Simulation summary

| Formula | Symmetry | System | Functional | Remark | Result | measured |
|---|---|---|---|---|---|---|
| Mo<sub>4</sub>Nb<sub>2</sub>W | R3m | substitutional Cr on the Mo site (next to 4 Mo and 4 Nb), 1 out of 16 | HSE06 | - | density of states within about 0.4 eV of the Fermi energy 0.404 states/eV per atom | - |
| lanthanum diantimonide (LaSb<sub>2</sub>) | P2<sub>1</sub>/c | (010) face, slab thickness = 14.5 Å | HSE06 | - | calculated bandgap energy 0.00 eV | bulk LaSb2 (Cmce): band gap 0 eV (a metal, no gap) |
| MoNb<sub>2</sub>Si<sub>8</sub>W | Cmm2 | neutral Si-site vacancy (next to 4 Nb, 5 Si and 1 W), 36-atom simulation cell | PBEsol | - | density of states within about 0.4 eV of the Fermi energy 0.358 states/eV per atom | - |
| MgCdZn2Se4 | Cm | P substituting for Se (next to 1 Cd, 1 Mg and 2 Zn), 1 in 16 | MACE-MPA-0 (machine-learned potential) | - | energy of substitution 1.36 eV | - |
| GaIrO<sub>6</sub>Sr | P312 | - | SevenNet-0 (machine-learned potential) | - | C<sub>44</sub> 31.27 GPa; Poisson's ratio (Hill) 0.355; polycrystalline longitudinal sound velocity 4.539 km s⁻¹; transverse sound velocity v<sub>t</sub> of the polycrystalline aggregate 2.150 km s⁻¹; θ<sub>D</sub> from the mean sound velocity 298.4 K | - |
| Ca<sub>2</sub>N<sub>5</sub>W<sub>2</sub> | C2/m | (001) face, slab thickness = 22.8 Å | r2SCAN | - | average nearest-neighbor distance 1.976 Å; slab thickness between the outermost nuclei 21.73 Å; shortest interatomic distance d<sub>min</sub> 1.763 Å | - |
| Ag<sub>2</sub>BInSe<sub>4</sub> | I-4 | substitutional Ga on the In site, 1 out of 4 | r2SCANh | - | calculated largest eigenvalue gap in the neighborhood of the Fermi level 1.616 eV; calculated E<sub>LUMO</sub> − E<sub>HOMO</sub> 1.616 eV | - |
| CuO<sub>2</sub>Sr | - | (100)-oriented film, ~9 Å thick, outermost Cu replaced by Co | optB88-vdW | - | work function 2.01 eV | - |
| N<sub>4</sub>Nb<sub>2</sub>TaTi | P4mm | (110) face, slab thickness = 10.8 Å | r2SCAN | - | average nearest-neighbor distance 2.110 Å; slab thickness between the outermost nuclei 9.150 Å; shortest interatomic distance d<sub>min</sub> 2.005 Å | - |
| AuCoIn<sub>3</sub> | P3m1 | (11-20) face, slab thickness = 9.0 Å | BEEF-vdW | - | density of states within about 0.2 eV of the Fermi energy 0.560 states/eV per atom | - |
| Nb4AlC2As | P-6m2 | - | LDA | - | density of states within about 0.4 eV of the Fermi energy 0.380 states/eV per atom | - |
| ScTe<sub>3</sub> | Cmcm | two-dimensional (2D) nanosheet, 1-layer | r2SCAN+D3(BJ) | - | average nearest-neighbor distance 3.001 Å; thickness t measured between outermost atomic centres 8.670 Å; lattice parameter a 4.246 Å | - |
| MgCd3Zn2O6 | Pm | neutral O vacancy (site 3 of 6), 24-atom cell | r2SCAN+D4 | - | calculated largest eigenvalue gap in the neighborhood of the Fermi level 1.183 eV; calculated E<sub>LUMO</sub> − E<sub>HOMO</sub> 1.183 eV | - |
| BaLaNO | Pca2<sub>1</sub> | (010) face, slab thickness = 8.6 Å | r2SCAN+rVV10 | - | calculated smallest direct gap 0.744 eV | - |
| AsCrTe | Pca2<sub>1</sub> | (100) face, slab thickness = 9.4 Å | HSE12 | - | net magnetic moment μ 1.00 μB/atom | - |
| Br<sub>4</sub>KPdRb | Pmmm | - | HSE06 | doubtful | calculated largest eigenvalue gap in the neighborhood of the Fermi level 2.633 eV | - |